DFT results

crystal & theory & remark & result \\
\hline
cubic AuZn(111)/β-Ta2N(0001) interface & r²SCAN+rVV10 & - & interfacial work of separation 3.61 J/m²; shortest interatomic distance across the interface 2.68 Å; contact potential difference -0.33 eV \\
m-LaVO4(001)/marcasite-type osmium diantimonide (010) interface & r²SCAN+rVV10 & - & interfacial work of separation 0.44 J/m²; shortest interatomic distance across the interface 2.14 Å; interfacial dipole energy -0.18 eV \\
Pbca PdS2(001) on Fm-3m BaO(100) & r²SCAN+rVV10 & - & interfacial work of separation 0.49 J/m²; shortest interatomic distance across the interface 3.31 Å; interfacial dipole energy 1.32 eV \\
stannite-type Cu2CdSnTe4(101)/tetragonal tin dioxide (110) interface & r²SCAN+rVV10 & - & interfacial work of separation 1.16 J/m²; shortest interatomic distance across the interface 1.99 Å; interfacial dipole energy -1.08 eV \\
tetragonal tin(100)/α-SrTa2O6(100) interface & r²SCAN+rVV10 & this method failed a lab check: work of separation & interfacial work of separation 0.57 J/m² \\
titanium dioxide (112) (I4_1/amd)/tetragonal InGaP2(112) [zincblende (110)] interface & r²SCAN+rVV10 & - & interfacial work of separation 0.52 J/m²; shortest interatomic distance across the interface 1.65 Å; interfacial dipole energy 0.78 eV \\
3R-CuCrO2(1-102)/cubic zirconia(110) interface & r²SCAN+rVV10 & - & interfacial work of separation 1.34 J/m²; shortest interatomic distance across the interface 1.89 Å; interfacial dipole energy 1.00 eV \\
CrB-type nickel monoboride (111)/cubic gallium phosphide (110) interface & r²SCAN+rVV10 & this method failed a lab check: work of separation & interfacial work of separation 1.41 J/m² \\
P42/mnm RuO2(100) on Cmcm La3TaO7(001) & r²SCAN+rVV10 & this method failed a lab check: work of separation & interfacial work of separation 1.38 J/m² \\
tetragonal niobium tetratelluride (110)/monoclinic niobium pentoxide (001) interface & r²SCAN+rVV10 & this method failed a lab check: work of separation & interfacial work of separation 0.22 J/m² \\
orthorhombic CaTi2O4(001)/hexagonal molybdenum diselenide (0001) interface & r²SCAN+rVV10 & this method failed a lab check: work of separation & interfacial work of separation 1.18 J/m² \\
cubic lanthanum hexaboride (111)/hexagonal strontium(0001) interface & r²SCAN+rVV10 & - & interfacial work of separation 1.40 J/m²; shortest interatomic distance across the interface 2.74 Å; contact potential difference 1.25 eV \\